DFT results

crystal  symmetry  theory  cohesive energy [eV/atom]
V₂Zn₂O₇  #2  r²SCAN  5.13
ZrFeSn2  P4/nmm  r²SCAN  4.42